{"formula": "TaNbC(11-20)", "sg": "P3m1", "case": "6.2 Å film", "xc": "r²SCAN", "DOS near E_F (about ±0.2 eV) [states/eV per atom]": 0.852}
{"formula": "ScO2", "sg": "C2/m", "case": "As substituting for O (next to 4 Sc), 1 in 16", "xc": "GW (G0W0@r2SCAN)", "calculated maximum gap around the Fermi energy [eV]": 2.071, "calculated energy of the lowest unoccupied state relative to the highest occupied state [eV]": 2.071}